{"compound": "monoclinic YPt8P2 (yttrium platinum phosphide)", "space_group": "C2/m, monoclinic", "system": "(001)-oriented surface", "method": "r²SCAN", "E_vac − E_F [eV]": 5.19}
{"compound": "rhombohedral MnN (manganese nitride)", "space_group": "R3m, rhombohedral", "system": "(0001)-oriented surface", "method": "the study of adsorption in HSE06+D4 (starting from r2SCAN's structures)", "ΔE_H* (HSE06+D4) [eV]": -1.57}
{"compound": "trigonal HfZr2Se6 (hafnium zirconium selenide)", "space_group": "P-3m1, trigonal", "method": "HSE06+D3", "volume [Å^3/atom]": 23.7}
{"compound": "orthorhombic S2TeY4 (130) surface", "space_group": "Cmcm, orthorhombic", "method": "r²SCAN", "E_vac − E_F [eV]": 2.76}
{"compound": "MnGe2Se4", "space_group": "C2/m", "method": "r2SCAN+rVV10", "bulk modulus B [GPa]": 25}
{"compound": "ScMnRh2", "space_group": "P4/mmm", "method": "r²SCAN", "maximum on-site magnetic moment [Bohr magnetons]": 3.97, "net magnetization [T]": 0.86, "Fermi-level spin polarization magnitude [%]": 17, "lowest energy among non-FM spin configurations, referenced to FM [meV per magnetic atom]": 46}
{"compound": "K2ZnSnSe4", "space_group": "I-42m", "method": "HSE", "calculated energy gap [eV]": 2.77}
{"compound": "tetragonal Hf2Si (hafnium silicide)", "space_group": "I4/mcm, tetragonal", "system": "(332)-oriented surface", "method": "GGA-PBEsol", "surface energy σ [J/m²]": 2.42}
{"compound": "hexagonal BiTa7O19 (bismuth tantalum oxide)", "space_group": "P-6c2, hexagonal", "system": "arsenic interstitial", "method": "the study of a defect (r2SCAN, against HSE06's band edges)", "ΔE_f of the defect at midgap under optimal growth conditions for its formation [eV]": 0.77, "energy to form the interstitial from its elemental reservoir at a mid-gap Fermi level [eV]": 0.77}
{"compound": "tetragonal CdBe4Te5 (cadmium beryllium telluride)", "space_group": "I-4m2, tetragonal", "method": "r2SCAN+rVV10", "density [g cm⁻³]": 5.28, "formation energy ΔE_cp relative to the most competing phases [meV atom⁻¹]": 34, "atomization energy per atom [eV per atom]": 3.36}
{"compound": "rhombohedral HfZr2Fe9 intermetallic", "space_group": "R-3m, rhombohedral", "method": "r²SCAN", "bulk modulus B [GPa]": 156}
{"compound": "rhombohedral Y5Co2B6 (yttrium cobalt boride)", "space_group": "R-3m, rhombohedral", "method": "r2SCAN+rVV10", "γ (most stable face and termination) [J/m²]": 1.23, "Φ (lowest-energy face, lowest-energy termination) [eV]": 2.93}